Formula & Symmetry & Theory & Resistivity at 300 K of a square wire 8 nm wide in r2SCAN [μΩ cm] \\
\hline
SmPd5Zn2 & I4/mmm & DFT (r2SCAN) & 29.8 \\
Sc2BC2 & I4/mmm, #139 & DFT (r2SCAN) & 19.0 \\